{"formula": "CuKS", "sg": "Pnma", "xc": "r2SCAN+rVV10", "isochoric specific heat capacity (298 K) [J/(g K)]": 0.517}
{"formula": "stillwellite-type lead borophosphate", "case": "mobile holes (h⁺)", "xc": "HSE06+SOC", "Seebeck coefficient (1e+18 cm⁻³ doping, 600 K) [μV K⁻¹]": 787, "Seebeck coefficient (1e+19 cm⁻³ doping, 600 K) [μV K⁻¹]": 589, "Seebeck coefficient (1e+20 cm⁻³ doping, 600 K) [μV K⁻¹]": 391, "Seebeck coefficient (1e+21 cm⁻³ doping, 600 K) [μV K⁻¹]": 194}